First-principles data

r2SCAN+rVV10 predicts that the 2D heterostructure tin disulfide/PbBi2Te4 has an interlayer binding energy of 13.2 meV/Å², a van der Waals gap of 3.41 Å and an interlayer dipole step of 0.170 eV.